Computed values

1. CuZr₂N₃ (#166): DFT (r2SCAN) formation enthalpy -1.37 eV per atom
2. magnesium thioaluminate (#33): DFT (r2SCAN) formation enthalpy -1.39 eV per atom
3. Li₂Hf₂NbN₅ (#63), treated as non-magnetic: DFT (r2SCAN) formation enthalpy -1.47 eV per atom
4. Mn5AgGe4 (Pbcm): DFT (r2SCAN) formation enthalpy -0.08 eV per atom